First-principles data

With r²SCAN+rVV10, we obtain for a ferroelectric Pca2_1 Hf<sub>0.5</sub>Zr<sub>0.5</sub>O<sub>2</sub>(001) film sandwiched between Mo(110) electrodes under short-circuit conditions (8 cation planes thick, ordered alloy, bcc Mo strained to fit the film, abrupt single-domain model, polarization counted from cubic fluorite, with 1/6 O removed for each outermost cation at its top interface, polarized toward the top interface) (remark: not checked against measurements) an out-of-plane polarization ratio P<sub>mid</sub>-film/P<sub>bulk</sub> of 99 %.